When HfN6Ta5 (space group P-6m2, No. 187) is calculated with PET-MAD-S 1.6 (machine-learned potential), the enthalpy of formation is -1.4 eV/atom.
When Ge4MoTi (space group C2/m, No. 12) is calculated with WC (remark: doubtful: it includes the strain energy of another functional's geometry), the enthalpy of formation is -0.3 eV/atom.
When AlGa2Li3O6 (space group C2/m, No. 12) is calculated with DFT (r2SCAN), the enthalpy of formation is -2.4 eV/atom.
When BeMg3N2O (space group P4/mmm, No. 123) is calculated with DFT-PBEsol, the enthalpy of formation is -1.4 eV/atom.
When Ni2AuAl (space group P4/mmm) is calculated with DFT (LDA), the enthalpy of formation is -0.4 eV/atom.
We ran hybrid DFT (HSE06) on Al2Cu2NiRhZr2 (space group P-4m2, No. 115) and found that its enthalpy of formation is -0.6 eV/atom.
When Ti2Ir3Al (space group P4/mmm) is calculated with hybrid DFT (HSE06), the enthalpy of formation is -1.1 eV/atom.
When CN3V4 (space group Pmm2, No. 25) is calculated with LAK, the enthalpy of formation is -1.0 eV/atom.
When AuNiZn4 (space group P4/mmm, No. 123) is calculated with MACE-MPA-0 (machine-learned potential), the enthalpy of formation is -0.2 eV/atom.
When Cu3In2Sc2 (space group R-3m, No. 166) is calculated with N12, the enthalpy of formation is -0.1 eV/atom.
We ran PET-MAD-S 1.6 (machine-learned potential) on Be2S2SeTe3Zn4 (space group C2, No. 5) and found that its enthalpy of formation is -0.7 eV/atom.
We ran PET-OMat-S (machine-learned potential) on AlGe3Ni4 (space group Im-3m, No. 229) and found that its enthalpy of formation is -0.2 eV/atom.